Simulation summary

* monoclinic Rb2SrSn2Se4 (space group #12), I substituting for Se (ISe) (7-fold site), substitution level 1/12: DFT-PBEsol net spin magnetisation per cell 1 Bohr magnetons, largest local spin magnetic moment μ_spin 0.214 Bohr magnetons
* Nb2Ni3Si Laves phase, (10-10) facet, 12.5 Å slab: DFT (LDA) E_vac − EF 4.40 eV
* stibioclaudetite (SbAsO3), Zn substituting for Sb (ZnSb), substitution level 1/8: r2SCAN+D3(BJ) substitution energy 1.89 eV
* Ba2BO3Br (space group P-3m1), Ge substituting for B, 1 in 6: DFT (r2SCAN) net spin magnetisation per cell 1 Bohr magnetons, largest local spin magnetic moment μ_spin 0.293 Bohr magnetons
* tetragonal Ti2PtGe2 (space group #127): rev-vdW-DF2 (remark: doubtful: it includes the strain energy of another functional's geometry) heat of formation -0.59 eV per atom
* tetragonal YSc4 (space group #139), (110) facet, 4.7 Å slab: hybrid DFT (HSE06) E_vac − EF 2.60 eV
* hexagonal Co2Al5 (space group #194), In substituting for Al (InAl) (next to 10 Al and 3 Co), substitution level 1/20: PET-OMat-S (machine-learned potential) substitution energy 1.02 eV
* Zr4CoGa (space group P4/mcc), (101) surface, 4.1 Å film: r2SCAN+SOC E_vac − EF 3.60 eV